orthorhombic Ce₂N₂Cl₅ (space group Cmmm, No. 65), at 2 GPa / r²SCAN / longest distance from Ce to its first shell of neighbours: 2.006 Å / change in volume: -6.275 %
monoclinic K₂CeAg₂S₄ (space group C2/m, No. 12), -1.5% uniaxial strain along [001] / r²SCAN / longest distance from Ce to its first shell of neighbours: 2.785 Å / mean transverse strain: 0.358 %
orthorhombic La₃CeCu₂O₈ (space group Amm2, No. 38), at 2 GPa / GGA-PBEsol / longest distance from Ce to its first shell of neighbours: 2.251 Å / change in volume: -1.287 %
CeSi (space group Pnma), -0.8% uniaxial strain along [010] / GGA-PBEsol / longest distance from Ce to its first shell of neighbours: 3.171 Å / mean transverse strain: 0.222 %
monoclinic Ce₃Co₂Zn₂ (space group C2/m, No. 12), at 3 GPa / r²SCAN / longest distance from Ce to its first shell of neighbours: 3.032 Å / change in volume: -5.161 %